Computed values

We ran r²SCAN-D4//ωB97X-D3(BJ) on the gas-phase dissociation RhCp(OH2) → Rh(OH2) + Cp (remark: not checked against measurements; a ground state's spin is unsure) and found that its D_0 is 3.55 eV.

When the gas-phase dissociation GaH2(NH2) → GaH2 + NH2 is calculated with CCSD(T)//ωB97X-D3(BJ) (remark: not checked against measurements), the D_0 is 4.04 eV.